The neutral V(O) defect in eta-carbide-type Ti4Ni2O (O-rich conditions) was studied in r²SCAN, where its defect formation energy equals 6.34 eV. PtS2 in R-3m, No. 166 was studied in r²SCAN+rVV10, where its depth of the monolayer valence band maximum below the vacuum level equals 6.68 eV, its electron affinity of the monolayer equals 4.62 eV, its single-layer thickness (outermost atoms, center to center) equals 2.49 Å, its strain ε of the layer when freed from the bulk equals -0.2 %, its interlayer distance in the bulk crystal equals 5.52 Å and its min. interlayer contact length equals 3.66 Å.